With RPBE, we obtain for Ta at the Σ9 (114)[1-10] symmetric tilt grain boundary in fcc Cu (one solute atom per 1.08 nm²) (remark: the same calculation in r2SCAN missed its lab check) a solute binding energy at the most stable site relative to a substitutional site in bulk Cu, negative if bound of -0.45 eV.